We ran MACE-MPA-0 (machine-learned potential) on Sc6Ga2O (Fm-3m, cubic) and found that its minimum optical phonon frequency ω_min at the Γ point (imaginary modes negative) is 45.01 cm⁻¹.

We ran r2SCAN on Heusler MnCo2Sn and found that its minimum optical phonon frequency ω_min at the Γ point (imaginary modes negative) is 208.8 cm⁻¹.

We ran r2SCAN on Ba2Rh (P-3m1, trigonal) (on the lattice of Ba2Au) and found that its minimum optical phonon frequency ω_min at the Γ point (imaginary modes negative) is 29.03 cm⁻¹, its phonon-induced electrical resistivity parallel to the basal plane at 300 K is 76.88 μΩ-cm, its e-ph resistivity at 300 K (I ∥ c) is 71.31 μΩ-cm, its electron-phonon interaction constant lambda is 0.428 and its electron mean free path λ (300 K) is 4.294 nm.

We ran r2SCAN on SrBi2HfO6 (R3, rhombohedral) (at 4 GPa) and found that its minimum optical phonon frequency ω_min at the Γ point (imaginary modes negative) is 79.34 cm⁻¹, its mean electronic dielectric constant ε_∞ is 5.216, its n_avg (long-wavelength limit, mean over directions) is 2.284 and its birefringence Δn (n_e − n_o) is -0.081.

We ran r²SCAN+D3(BJ) on ZrTiTe4 (P2/m, monoclinic) and found that its minimum optical phonon frequency ω_min at the Γ point (imaginary modes negative) is 75.21 cm⁻¹.

When TiRh4 (I4/mmm, tetragonal) is calculated with r2SCAN (remark: doubtful), the minimum optical phonon frequency ω_min at the Γ point (imaginary modes negative) is 47.37 cm⁻¹.

We ran MACE-MPA-0 (machine-learned potential) on MoCd4 (Im-3m) and found that its minimum optical phonon frequency ω_min at the Γ point (imaginary modes negative) is 25.99 cm⁻¹.

When Mg2Cd2BeSe5 (Imm2, orthorhombic) is calculated with PBEsol, the minimum optical phonon frequency ω_min at the Γ point (imaginary modes negative) is 37.06 cm⁻¹, the mean electronic dielectric constant ε_∞ is 6.115 and the n_avg (long-wavelength limit, mean over directions) is 2.473.

We ran PBEsol on cubic boron nitride (-0.5% uniaxial strain along [111]) and found that its minimum optical phonon frequency ω_min at the Γ point (imaginary modes negative) is 1048 cm⁻¹, its average κ_L at 300 K is 900.7 W/m·K, its lattice contribution to the thermal conductivity normal to the c axis at 300 K is 890.3 W/m·K, its κ_ph ∥ c at 300 K is 921.6 W/m·K and its average lattice thermal conductivity of the isotopically pure crystal at 300 K is 1888 W/m·K. When unstrained BN (cubic, F-43m) is measured, the thermal conductivity is 6 W/(cm K), or 600 W/(m K) (300 K) and the thermal conductivity is 6 W/(cm K) (polycrystal). When unstrained BN (zinc blende, F-43m) is measured, the thermal conductivity is 7.4 W/(cm K) (300 K, highest experimentally achieved).

When CsRbOsO2F4 (Cm) (-1.5% biaxial strain in the (001) plane) is calculated with r2SCAN, the minimum optical phonon frequency ω_min at the Γ point (imaginary modes negative) is 56.74 cm⁻¹, the mean electronic dielectric constant ε_∞ is 2.594 and the n_avg (long-wavelength limit, mean over directions) is 1.611.

We ran PBEsol on Ba6Cu2AuBi3 (Immm, orthorhombic) and found that its minimum optical phonon frequency ω_min at the Γ point (imaginary modes negative) is 27.49 cm⁻¹.

We ran EAM (force field) on Pt8AgAu (P2/m, monoclinic) and found that its minimum optical phonon frequency ω_min at the Γ point (imaginary modes negative) is 37.54 cm⁻¹.

When Nb2CSb MAX phase (P6_3/mmc, hexagonal) is calculated with SevenNet-0 (machine-learned potential), the minimum optical phonon frequency ω_min at the Γ point (imaginary modes negative) is 41.60 cm⁻¹.

When Hg2Zn5S5Te2 (R3m, rhombohedral) is calculated with PBEsol, the minimum optical phonon frequency ω_min at the Γ point (imaginary modes negative) is 21.05 cm⁻¹.

We ran PBEsol on Ca3SrNb2O9 (P-3m1, trigonal) and found that its minimum optical phonon frequency ω_min at the Γ point (imaginary modes negative) is -231.7 cm⁻¹, its mean electronic dielectric constant ε_∞ is 4.016, its n_avg (long-wavelength limit, mean over directions) is 2.004 and its birefringence Δn (n_e − n_o) is -0.186.

We ran PBEsol on In2NP (P3m1, trigonal) (at 1 GPa) and found that its minimum optical phonon frequency ω_min at the Γ point (imaginary modes negative) is 29.59 cm⁻¹.

We ran r2SCAN on Ir2PtNi (I-4m2, tetragonal) and found that its minimum optical phonon frequency ω_min at the Γ point (imaginary modes negative) is 139.3 cm⁻¹.

We ran PET-OMAD-S (machine-learned potential) on GaAl2As3 (C222, orthorhombic) and found that its minimum optical phonon frequency ω_min at the Γ point (imaginary modes negative) is 73.61 cm⁻¹, its average κ_L at 300 K is 29.18 W/m·K and its average lattice thermal conductivity of the isotopically pure crystal at 300 K is 29.42 W/m·K.

We ran AM05 on SbSO (I4/mmm) and found that its minimum optical phonon frequency ω_min at the Γ point (imaginary modes negative) is 40.36 cm⁻¹.

When Ag6As2O6SeS (R3) is calculated with PBEsol, the minimum optical phonon frequency ω_min at the Γ point (imaginary modes negative) is 16.82 cm⁻¹.

When CdZn3Se4 (P-4m2, tetragonal) (+0.75% biaxial strain in the (110) plane) is calculated with CHGNet 0.3.0 (machine-learned potential), the minimum optical phonon frequency ω_min at the Γ point (imaginary modes negative) is 27.26 cm⁻¹.

We ran PBEsol on ReAlPb (P4/nmm, tetragonal) and found that its minimum optical phonon frequency ω_min at the Γ point (imaginary modes negative) is 46.26 cm⁻¹.

When Li2MgGeS2Se2 (C2, monoclinic) is calculated with r2SCAN, the minimum optical phonon frequency ω_min at the Γ point (imaginary modes negative) is 87.46 cm⁻¹, the mean electronic dielectric constant ε_∞ is 4.545 and the n_avg (long-wavelength limit, mean over directions) is 2.132.

We ran LDA on BiTeF (P3m1, trigonal) (+0.8% uniaxial strain along [11-20]) (remark: doubtful: it relaxed to a cell whose proportions differ from the given one's by over 8%) and found that its minimum optical phonon frequency ω_min at the Γ point (imaginary modes negative) is 103.3 cm⁻¹.